DFT results

HISS predicts that trigonal In<sub>3</sub>Ni<sub>2</sub> in P-3m1, trigonal has a calculated band gap of 0.00 eV.